Simulation summary

SiO (space group C2) by r2SCAN meta-GGA -> magnetic moment 0.00 μ_B/atom
MoW2N6 (space group Cmcm, #63) by r2SCAN meta-GGA -> ΔHf -0.38 eV/atom
Mg2NF (space group R-3m, #166) by HSE06 hybrid DFT -> calculated VBM–CBM gap 2.04 eV
Al2ZnB2ON4 (space group P21, #4) by r2SCAN meta-GGA -> mass per unit volume 3.65 g/cm^3, energy relative to the most stable decomposition products 99 meV/atom, cohesive energy per atom 5.76 eV/atom